crystal & symmetry & system & functional & remark & result \\
\hline
Pb2SnCdTe4 & R3m & R3m order with 30% unlike pairs & HSE06 & doubtful: it includes the strain energy of another functional's geometry & E − E(R-3m ordering) -1.221 meV per atom \\
trigonal ordered Si$_{0.5}$Sn$_{0.5}$ & P3m1 & - & r²SCAN+rVV10 & - & mean atomic volume 26.9 Å^3/atom \\
CO2 & R-3c & at 1 GPa & LDA & - & computed band gap 6.41 eV \\
Rb2TeCl4Br2 & I4/mmm & -0.8% uniaxial strain along [110] & CHGNet 0.3.0 (machine-learned potential) & - & mean atomic volume 34.1 Å^3/atom \\
trigonal Sn$_{2}$ZrS$_{4}$Te$_{2}$ & P-3m1 & - & HSE06 & - & DOS near E$_{F}$ (about ±0.2 eV) 0.176 states/eV per atom \\
monoclinic Sn$_{2}$Cd$_{3}$SeTe$_{4}$ & Cm & - & GW (G0W0@r²SCAN) & - & computed direct band gap 1.642 eV \\
monoclinic Nb$_{2}$MoSiGe$_{5}$ & C2 & - & HSE06 & - & formation energy -0.34 eV per atom \\
Nb2MoO6 & P-31m & P-31m order with 33% unlike pairs & r²SCAN-L & - & computed band gap 0.00 eV \\